DFT results

crystal; space group; system; theory; shortest distance from Ge to the nearest Ge [Å]; shortest distance from Ge to the nearest Ir [Å]; shortest distance from Ir to the nearest Ir [Å]
Ir; No. 225; Ge randomly substituted for Ir, 12.0 defects per 100 lattice sites; PBEsol; 2.76; 2.49; 2.60